Relaxed structures from a DFT study of these cases:
- (cyclopentadienyl)tris(dimethylamido)zirconium adsorbed on a full inhibitor layer of butanethiol (bound by BuSH → C4H9S* + ½ H2; 5.6 per nm²) on bare TiN(100)
- the reaction ZrCp(NMe2)3 → Zr(C5H5)(NMe2)2* + NMe2* (ZrCp(NMe2)3 = (cyclopentadienyl)tris(dimethylamido)zirconium) at a full inhibitor layer of butanethiol (bound by BuSH → C4H9S* + ½ H2; 5.6 per nm²) on bare TiN(100)
- the reaction [C4H9S]* + ZrCp(NMe2)3 → NMe2* + [C4H9S]Zr(C5H5)(NMe2)2 (ZrCp(NMe2)3 = (cyclopentadienyl)tris(dimethylamido)zirconium) at a full inhibitor layer of butanethiol (bound by BuSH → C4H9S* + ½ H2; 5.6 per nm²) on bare TiN(100)
- (cyclopentadienyl)tris(dimethylamido)zirconium adsorbed on a full inhibitor layer of butanethiol (bound by BuSH → C4H9S* + ½ H2; 5.6 per nm²), less one molecule per cell, on bare TiN(100)
- the reaction [C4H9S]* + ZrCp(NMe2)3 → NMe2* + [C4H9S]Zr(C5H5)(NMe2)2 (ZrCp(NMe2)3 = (cyclopentadienyl)tris(dimethylamido)zirconium) at a full inhibitor layer of butanethiol (bound by BuSH → C4H9S* + ½ H2; 5.6 per nm²), less one molecule per cell, on bare TiN(100)
- the reaction ZrCp(NMe2)3 → Zr(C5H5)(NMe2)2* + NMe2* (ZrCp(NMe2)3 = (cyclopentadienyl)tris(dimethylamido)zirconium) at a full inhibitor layer of butanethiol (bound by BuSH → C4H9S* + ½ H2; 5.6 per nm²), less one molecule per cell, on bare TiN(100)

They can include metastable forms and reference structures, such as a clean host or a free molecule. Learned potentials proposed many of the starting structures, and made any amorphous part.

A slab (C51H113N83S10Ti80Zr), relaxed in r2SCAN+rVV10 with the first 80 atoms held:
338
Lattice="13.3585 0 0 0 13.3585 0 0 0 35" pbc="T T F"
N 0 0 6
N 6.679 0 6
Ti 4.676 0.668 6
Ti 11.355 0.668 6
N 2.672 1.336 6
N 9.351 1.336 6
Ti 0.668 2.004 6
Ti 7.347 2.004 6
N 5.343 2.672 6
N 12.023 2.672 6
Ti 3.34 3.34 6
Ti 10.019 3.34 6
N 1.336 4.008 6
N 8.015 4.008 6
Ti 6.011 4.676 6
Ti 12.691 4.676 6
N 4.008 5.343 6
N 10.687 5.343 6
Ti 2.004 6.011 6
Ti 8.683 6.011 6
N 0 6.679 6
N 6.679 6.679 6
Ti 4.676 7.347 6
Ti 11.355 7.347 6
N 2.672 8.015 6
N 9.351 8.015 6
Ti 0.668 8.683 6
Ti 7.347 8.683 6
N 5.343 9.351 6
N 12.023 9.351 6
Ti 3.34 10.019 6
Ti 10.019 10.019 6
N 1.336 10.687 6
N 8.015 10.687 6
Ti 6.011 11.355 6
Ti 12.691 11.355 6
N 4.008 12.023 6
N 10.687 12.023 6
Ti 2.004 12.691 6
Ti 8.683 12.691 6
Ti 0 0 8.112
Ti 6.679 0 8.112
N 4.676 0.668 8.112
N 11.355 0.668 8.112
Ti 2.672 1.336 8.112
Ti 9.351 1.336 8.112
N 0.668 2.004 8.112
N 7.347 2.004 8.112
Ti 5.343 2.672 8.112
Ti 12.023 2.672 8.112
N 3.34 3.34 8.112
N 10.019 3.34 8.112
Ti 1.336 4.008 8.112
Ti 8.015 4.008 8.112
N 6.011 4.676 8.112
N 12.691 4.676 8.112
Ti 4.008 5.343 8.112
Ti 10.687 5.343 8.112
N 2.004 6.011 8.112
N 8.683 6.011 8.112
Ti 0 6.679 8.112
Ti 6.679 6.679 8.112
N 4.676 7.347 8.112
N 11.355 7.347 8.112
Ti 2.672 8.015 8.112
Ti 9.351 8.015 8.112
N 0.668 8.683 8.112
N 7.347 8.683 8.112
Ti 5.343 9.351 8.112
Ti 12.023 9.351 8.112
N 3.34 10.019 8.112
N 10.019 10.019 8.112
Ti 1.336 10.687 8.112
Ti 8.015 10.687 8.112
N 6.011 11.355 8.112
N 12.691 11.355 8.112
Ti 4.008 12.023 8.112
Ti 10.687 12.023 8.112
N 2.004 12.691 8.112
N 8.683 12.691 8.112
Ti 4.663 0.661 10.235
Ti 11.366 0.674 10.223
Ti 0.655 1.997 10.235
Ti 7.358 2.009 10.223
Ti 3.351 3.345 10.223
Ti 10.006 3.333 10.235
Ti 5.998 4.669 10.235
Ti 12.702 4.681 10.223
Ti 1.991 6.004 10.235
Ti 8.695 6.017 10.223
Ti 11.341 7.34 10.235
Ti 4.687 7.353 10.223
Ti 0.679 8.688 10.222
Ti 7.334 8.676 10.236
Ti 3.327 10.012 10.235
Ti 10.029 10.024 10.223
Ti 12.677 11.348 10.235
Ti 6.023 11.36 10.224
Ti 2.015 12.697 10.224
Ti 8.669 12.683 10.235
N 6.673 0.008 10.266
N 2.666 1.344 10.266
N 9.354 1.326 10.268
N 5.347 2.662 10.269
N 12.017 2.68 10.266
N 1.34 3.998 10.269
N 8.009 4.016 10.266
N 10.691 5.333 10.269
N 4.002 5.351 10.266
N 6.683 6.669 10.269
N 13.353 6.687 10.266
N 2.676 8.005 10.268
N 9.345 8.023 10.266
N 12.026 9.341 10.268
N 5.338 9.359 10.266
N 1.33 10.695 10.265
N 8.019 10.677 10.269
N 4.011 12.013 10.269
N 10.68 12.031 10.266
N 0.003 13.349 10.268
N 4.608 0.636 12.293
N 11.413 0.698 12.257
N 0.6 1.972 12.294
N 7.406 2.034 12.257
N 9.951 3.308 12.293
N 3.399 3.37 12.256
N 5.944 4.644 12.293
N 12.75 4.705 12.259
N 1.937 5.98 12.294
N 8.742 6.041 12.257
N 11.288 7.315 12.294
N 4.734 7.377 12.257
N 0.728 8.714 12.253
N 7.28 8.651 12.295
N 3.271 9.987 12.291
N 10.077 10.048 12.258
N 12.62 11.322 12.288
N 6.07 11.384 12.26
N 2.063 12.721 12.259
N 8.614 12.658 12.292
Ti 6.671 0.022 12.376
Ti 9.364 1.315 12.371
Ti 2.664 1.358 12.376
Ti 5.358 2.648 12.371
Ti 12.014 2.694 12.376
Ti 1.351 3.984 12.371
Ti 8.007 4.031 12.376
Ti 10.702 5.32 12.372
Ti 3.999 5.366 12.376
Ti 6.694 6.657 12.372
Ti 13.351 6.701 12.374
Ti 2.686 7.992 12.371
Ti 9.343 8.037 12.377
Ti 12.036 9.327 12.369
Ti 5.334 9.374 12.376
Ti 1.326 10.71 12.372
Ti 8.03 10.662 12.372
Ti 4.022 12 12.371
Ti 10.677 12.046 12.374
Ti 0.013 13.338 12.37
S 10.268 0.091 14.509
S 6.272 1.413 14.515
S 2.269 2.751 14.515
S 11.61 4.082 14.518
S 7.605 5.425 14.514
S 3.601 6.76 14.515
S 12.963 8.096 14.508
S 8.947 9.424 14.521
S 4.918 10.762 14.515
S 0.895 12.108 14.504
H 2.731 9.933 15.121
H 12.061 11.295 15.125
H 4.095 0.6 15.177
H 0.093 1.936 15.176
H 9.429 3.272 15.172
H 5.425 4.61 15.164
H 1.424 5.949 15.179
H 10.791 7.273 15.174
H 6.775 8.594 15.177
H 8.094 12.631 15.175
C 5.055 0.738 15.687
C 1.05 2.082 15.688
C 10.385 3.416 15.688
C 6.38 4.753 15.68
C 2.383 6.091 15.689
C 11.752 7.418 15.682
C 7.727 8.757 15.695
C 3.67 10.1 15.662
C 13.009 11.447 15.654
C 9.052 12.777 15.685
H 1.41 1.095 15.988
H 10.741 2.428 15.988
H 6.738 3.765 15.978
H 2.741 5.102 15.985
H 12.115 6.429 15.973
H 8.094 7.777 16.012
H 4.03 9.122 15.99
H 0.005 10.463 15.967
H 9.415 11.79 15.979
H 5.412 13.105 15.976
H 7.14 10.643 16.528
H 3.039 11.979 16.479
H 12.368 13.306 16.513
H 8.463 1.282 16.575
H 4.473 2.598 16.587
H 0.473 3.954 16.565
H 9.809 5.289 16.56
H 5.796 6.62 16.564
H 1.8 7.957 16.572
H 11.148 9.271 16.582
C 3.459 11.036 16.841
C 12.833 12.373 16.847
C 8.893 0.327 16.895
C 4.902 1.641 16.902
C 0.891 2.997 16.893
C 10.225 4.332 16.892
C 6.216 5.663 16.888
C 2.229 7.004 16.897
C 11.598 8.323 16.894
C 7.545 9.69 16.882
H 0.463 12.638 17.236
H 9.885 0.549 17.309
H 5.896 1.859 17.313
H 1.881 3.21 17.314
H 11.215 4.545 17.311
H 7.205 5.878 17.311
H 3.221 7.226 17.307
H 12.592 8.56 17.292
H 8.526 9.907 17.322
H 4.431 11.273 17.288
H 5.662 8.859 17.507
H 1.591 10.161 17.453
H 3.042 0.802 17.579
H 12.375 2.176 17.555
H 8.349 3.519 17.563
H 4.339 4.848 17.554
H 0.367 6.174 17.584
H 9.766 7.444 17.598
H 11.01 11.503 17.598
H 7.033 12.843 17.566
C 2.549 10.439 17.908
C 4.036 1.014 17.989
C 0.007 2.386 17.974
C 9.342 3.729 17.979
C 5.336 5.045 17.968
C 1.363 6.389 17.99
C 10.762 7.68 17.992
C 6.63 9.112 17.956
C 12.011 11.75 17.97
C 8.025 13.059 17.98
H 5.744 4.069 18.249
H 4.46 0.043 18.269
H 0.42 1.415 18.268
H 9.753 2.759 18.278
H 1.784 5.42 18.28
H 11.211 6.72 18.268
H 7.048 8.165 18.318
H 2.989 9.504 18.275
H 12.468 10.798 18.261
H 8.45 12.089 18.262
H 5.981 11.006 18.793
H 1.864 12.32 18.752
H 11.431 0.247 18.944
H 8.787 5.596 18.948
H 7.447 1.54 18.986
H 3.472 2.857 18.994
H 12.804 4.243 18.954
H 4.811 6.902 18.971
H 0.801 8.245 18.973
H 10.121 9.491 19.006
C 6.415 10.061 19.128
C 2.308 11.378 19.081
C 7.885 0.566 19.224
C 3.905 1.882 19.233
C 13.226 3.268 19.208
C 9.207 4.62 19.207
C 5.22 5.916 19.211
C 1.234 7.273 19.223
C 10.629 8.55 19.232
C 11.901 12.651 19.193
H 11.609 8.798 19.649
H 7.358 10.302 19.628
H 3.244 11.621 19.587
H 12.889 12.872 19.606
H 8.858 0.75 19.688
H 4.881 2.06 19.693
H 0.84 3.444 19.676
H 10.181 4.797 19.671
H 6.198 6.069 19.673
H 2.213 7.459 19.675
H 1.638 10.932 19.82
H 5.746 9.635 19.88
H 7.246 0.083 19.969
H 3.266 1.406 19.981
H 12.575 2.806 19.954
H 8.557 4.168 19.958
H 4.57 5.457 19.96
H 0.6 6.808 19.981
H 10.06 8.035 20.011
H 11.309 12.182 19.98
H 7.855 8.133 20.794
H 9.23 11.663 20.811
H 4.935 11.98 20.881
H 3.643 9.719 21.11
H 9.279 9.943 21.217
H 5.353 7.594 21.551
C 9.333 10.944 21.64
C 7.535 7.93 21.806
C 4.982 11.95 21.981
H 10.345 11.082 22.056
C 6.21 7.647 22.205
C 3.771 9.899 22.191
H 5.88 12.496 22.28
H 4.112 12.505 22.362
H 2.9 10.485 22.518
N 5.004 10.59 22.491
H 8.314 13.259 22.454
N 8.311 11.147 22.64
H 3.729 8.935 22.7
C 8.353 7.915 22.96
H 9.415 8.11 22.989
C 8.445 12.475 23.217
Zr 6.776 9.919 23.311
C 6.205 7.456 23.605
H 9.442 12.621 23.659
H 7.703 12.639 24.001
C 7.531 7.621 24.073
H 5.343 7.236 24.217
H 7.854 7.543 25.1
N 6.541 10.566 25.253
H 4.505 11.031 25.277
H 8.588 10.204 25.575
C 5.344 10.944 25.968
C 7.686 10.474 26.134
H 5.473 11.913 26.475
H 7.888 11.437 26.629
H 5.077 10.212 26.746
H 7.545 9.724 26.928

A slab (C51H113N83S10Ti80Zr), relaxed in r2SCAN+rVV10 with the first 80 atoms held:
338
Lattice="13.3585 0 0 0 13.3585 0 0 0 35" pbc="T T F"
N 0 0 6
N 6.679 0 6
Ti 4.676 0.668 6
Ti 11.355 0.668 6
N 2.672 1.336 6
N 9.351 1.336 6
Ti 0.668 2.004 6
Ti 7.347 2.004 6
N 5.343 2.672 6
N 12.023 2.672 6
Ti 3.34 3.34 6
Ti 10.019 3.34 6
N 1.336 4.008 6
N 8.015 4.008 6
Ti 6.011 4.676 6
Ti 12.691 4.676 6
N 4.008 5.343 6
N 10.687 5.343 6
Ti 2.004 6.011 6
Ti 8.683 6.011 6
N 0 6.679 6
N 6.679 6.679 6
Ti 4.676 7.347 6
Ti 11.355 7.347 6
N 2.672 8.015 6
N 9.351 8.015 6
Ti 0.668 8.683 6
Ti 7.347 8.683 6
N 5.343 9.351 6
N 12.023 9.351 6
Ti 3.34 10.019 6
Ti 10.019 10.019 6
N 1.336 10.687 6
N 8.015 10.687 6
Ti 6.011 11.355 6
Ti 12.691 11.355 6
N 4.008 12.023 6
N 10.687 12.023 6
Ti 2.004 12.691 6
Ti 8.683 12.691 6
Ti 0 0 8.112
Ti 6.679 0 8.112
N 4.676 0.668 8.112
N 11.355 0.668 8.112
Ti 2.672 1.336 8.112
Ti 9.351 1.336 8.112
N 0.668 2.004 8.112
N 7.347 2.004 8.112
Ti 5.343 2.672 8.112
Ti 12.023 2.672 8.112
N 3.34 3.34 8.112
N 10.019 3.34 8.112
Ti 1.336 4.008 8.112
Ti 8.015 4.008 8.112
N 6.011 4.676 8.112
N 12.691 4.676 8.112
Ti 4.008 5.343 8.112
Ti 10.687 5.343 8.112
N 2.004 6.011 8.112
N 8.683 6.011 8.112
Ti 0 6.679 8.112
Ti 6.679 6.679 8.112
N 4.676 7.347 8.112
N 11.355 7.347 8.112
Ti 2.672 8.015 8.112
Ti 9.351 8.015 8.112
N 0.668 8.683 8.112
N 7.347 8.683 8.112
Ti 5.343 9.351 8.112
Ti 12.023 9.351 8.112
N 3.34 10.019 8.112
N 10.019 10.019 8.112
Ti 1.336 10.687 8.112
Ti 8.015 10.687 8.112
N 6.011 11.355 8.112
N 12.691 11.355 8.112
Ti 4.008 12.023 8.112
Ti 10.687 12.023 8.112
N 2.004 12.691 8.112
N 8.683 12.691 8.112
Ti 4.662 0.661 10.235
Ti 11.366 0.674 10.223
Ti 0.654 1.997 10.235
Ti 7.359 2.009 10.224
Ti 3.351 3.345 10.224
Ti 10.006 3.333 10.235
Ti 5.998 4.668 10.235
Ti 12.702 4.681 10.224
Ti 1.991 6.004 10.235
Ti 8.695 6.017 10.224
Ti 11.341 7.34 10.235
Ti 4.687 7.353 10.224
Ti 0.68 8.688 10.223
Ti 7.334 8.676 10.235
Ti 3.326 10.012 10.235
Ti 10.03 10.024 10.223
Ti 12.677 11.348 10.235
Ti 6.023 11.36 10.224
Ti 2.016 12.697 10.224
Ti 8.669 12.683 10.235
N 6.673 0.008 10.267
N 2.665 1.344 10.266
N 9.355 1.326 10.269
N 5.347 2.661 10.27
N 12.016 2.681 10.267
N 1.34 3.997 10.27
N 8.009 4.016 10.267
N 10.691 5.333 10.27
N 4.001 5.352 10.267
N 6.683 6.669 10.27
N 13.352 6.688 10.266
N 2.676 8.004 10.269
N 9.345 8.024 10.266
N 12.027 9.34 10.269
N 5.337 9.36 10.267
N 1.329 10.696 10.266
N 8.019 10.676 10.27
N 4.012 12.012 10.269
N 10.68 12.032 10.266
N 0.004 13.348 10.269
N 4.608 0.636 12.292
N 11.413 0.698 12.256
N 0.6 1.972 12.293
N 7.406 2.034 12.257
N 9.951 3.308 12.293
N 3.398 3.369 12.257
N 5.943 4.643 12.292
N 12.749 4.705 12.258
N 1.936 5.979 12.292
N 8.742 6.041 12.257
N 11.288 7.315 12.293
N 4.734 7.377 12.257
N 0.727 8.714 12.254
N 7.28 8.651 12.293
N 3.271 9.987 12.29
N 10.078 10.049 12.256
N 12.621 11.323 12.29
N 6.07 11.384 12.259
N 2.063 12.721 12.257
N 8.615 12.659 12.292
Ti 6.671 0.022 12.376
Ti 9.364 1.314 12.372
Ti 2.663 1.358 12.376
Ti 5.358 2.648 12.372
Ti 12.013 2.695 12.377
Ti 1.35 3.984 12.372
Ti 8.006 4.031 12.376
Ti 10.701 5.32 12.373
Ti 3.999 5.366 12.376
Ti 6.693 6.656 12.372
Ti 13.35 6.701 12.375
Ti 2.686 7.992 12.371
Ti 9.343 8.037 12.375
Ti 12.037 9.328 12.37
Ti 5.334 9.374 12.376
Ti 1.326 10.711 12.374
Ti 8.03 10.663 12.371
Ti 4.022 12 12.372
Ti 10.678 12.046 12.375
Ti 0.013 13.337 12.371
S 10.272 0.087 14.511
S 6.269 1.411 14.515
S 2.264 2.749 14.515
S 11.609 4.087 14.517
S 7.602 5.422 14.513
S 3.596 6.758 14.514
S 12.956 8.095 14.508
S 8.944 9.425 14.513
S 4.916 10.763 14.514
S 0.909 12.108 14.507
H 2.727 9.944 15.129
H 12.08 11.299 15.142
H 4.09 0.597 15.172
H 0.085 1.937 15.171
H 9.427 3.282 15.173
H 5.421 4.607 15.158
H 1.415 5.948 15.169
H 10.779 7.28 15.164
H 6.766 8.6 15.151
H 8.093 12.636 15.17
C 5.049 0.736 15.685
C 1.042 2.079 15.685
C 10.383 3.424 15.689
C 6.376 4.75 15.677
C 2.372 6.088 15.683
C 11.736 7.425 15.678
C 7.716 8.756 15.675
C 3.672 10.098 15.663
C 13.032 11.441 15.665
C 9.051 12.776 15.683
H 1.399 1.09 15.982
H 10.738 2.436 15.99
H 6.733 3.762 15.975
H 2.728 5.098 15.978
H 12.095 6.438 15.978
H 8.077 7.773 15.988
H 4.027 9.114 15.978
H 0.027 10.453 15.966
H 9.407 11.786 15.978
H 5.406 13.103 15.975
H 7.122 10.635 16.519
H 3.054 11.969 16.513
H 12.432 13.307 16.541
H 8.471 1.284 16.569
H 4.468 2.597 16.58
H 0.468 3.949 16.566
H 9.809 5.3 16.558
H 5.793 6.619 16.557
H 1.792 7.955 16.566
H 11.149 9.294 16.554
C 8.895 0.328 16.892
C 4.893 1.64 16.898
C 0.882 2.99 16.892
C 10.224 4.343 16.891
C 6.209 5.661 16.884
C 2.215 6.999 16.891
C 11.576 8.341 16.881
C 7.533 9.682 16.866
C 3.48 11.021 16.856
C 12.864 12.356 16.869
H 9.888 0.546 17.305
H 5.885 1.856 17.311
H 1.872 3.199 17.316
H 11.215 4.556 17.31
H 7.197 5.873 17.31
H 3.206 7.216 17.307
H 12.567 8.562 17.295
H 8.515 9.902 17.303
H 4.46 11.253 17.287
H 0.495 12.584 17.281
H 4.327 4.854 17.543
H 5.657 8.839 17.495
H 1.612 10.171 17.502
H 3.027 0.81 17.572
H 12.361 2.178 17.55
H 8.347 3.535 17.562
H 0.346 6.175 17.567
H 9.713 7.506 17.557
H 11.005 11.516 17.553
H 7.03 12.856 17.566
C 6.627 9.091 17.939
C 2.591 10.411 17.934
C 4.022 1.018 17.983
C 13.352 2.381 17.971
C 9.339 3.744 17.979
C 5.322 5.046 17.96
C 1.34 6.386 17.979
C 10.705 7.725 17.969
C 11.999 11.737 17.96
C 8.023 13.071 17.979
H 5.725 4.068 18.242
H 4.44 0.045 18.266
H 0.401 1.407 18.264
H 9.749 2.773 18.28
H 1.757 5.416 18.271
H 11.128 6.759 18.264
H 7.051 8.141 18.287
H 3.02 9.455 18.255
H 12.426 10.771 18.25
H 8.443 12.102 18.272
H 5.973 10.972 18.794
H 11.435 0.234 18.944
H 8.787 5.614 18.945
H 1.981 12.279 18.866
H 7.466 1.572 18.959
H 3.467 2.867 18.983
H 12.801 4.24 18.953
H 4.804 6.904 18.967
H 0.779 8.243 18.96
H 10.106 9.571 18.951
C 6.418 10.029 19.118
C 2.411 11.314 19.146
C 7.886 0.595 19.213
C 3.893 1.89 19.225
C 13.217 3.262 19.206
C 9.205 4.637 19.205
C 5.206 5.915 19.205
C 1.208 7.27 19.212
C 10.565 8.609 19.2
C 11.865 12.619 19.194
H 7.366 10.277 19.606
H 3.369 11.513 19.632
H 8.859 0.769 19.681
H 4.87 2.063 19.685
H 0.831 3.43 19.676
H 10.178 4.813 19.672
H 6.184 6.059 19.672
H 2.184 7.452 19.67
H 11.539 8.818 19.65
H 12.84 12.8 19.654
H 4.549 5.456 19.949
H 5.764 9.593 19.878
H 1.752 10.857 19.889
H 11.224 12.153 19.945
H 7.233 0.133 19.957
H 3.251 1.419 19.974
H 12.561 2.803 19.95
H 8.552 4.188 19.958
H 0.567 6.806 19.965
H 9.946 8.124 19.957
H 7.693 8.124 20.651
H 5.189 11.799 20.922
H 9.177 10.214 21.222
H 9.211 11.973 21.399
H 3.817 9.743 21.547
C 7.648 7.773 21.672
H 5.496 7.242 21.897
C 9.39 11.021 21.925
C 5.511 11.829 21.974
H 6.514 12.257 22.007
H 10.465 10.983 22.166
C 6.481 7.313 22.333
H 9.744 8 22.391
H 4.826 12.519 22.494
C 8.724 7.703 22.584
C 4.174 9.943 22.571
N 5.501 10.521 22.589
H 3.438 10.615 23.04
H 4.147 8.999 23.123
N 8.569 10.914 23.11
Zr 7.092 9.52 23.455
H 8.698 12.967 23.601
C 6.84 6.959 23.653
C 8.225 7.206 23.809
C 8.878 11.976 24.047
H 6.172 6.585 24.414
H 9.934 11.949 24.357
H 8.807 7.046 24.704
H 8.264 11.895 24.945
H 5.656 11.473 25.072
N 6.62 9.637 25.469
C 5.869 10.804 25.908
H 7.401 7.868 26.296
H 4.909 10.515 26.362
C 6.848 8.757 26.593
H 6.426 11.375 26.667
H 5.9 8.431 27.05
H 7.424 9.261 27.384
